Simulation summary

Mg2Pd6Au [P42/mnm], Mössbauer signal from 197Au nuclei by r2SCAN => quadrupole splitting (Au) -1.28 mm/s, field gradient Vzz (Au) -12.0 ×10²¹ V/m², field gradient's asymmetry (Au) 0.12
Sc2Ni2Au [P4/mbm], Mössbauer signal from 197Au nuclei by r2SCAN => quadrupole splitting (Au) 3.58 mm/s, field gradient Vzz (Au) 33.7 ×10²¹ V/m², field gradient's asymmetry (Au) 0.00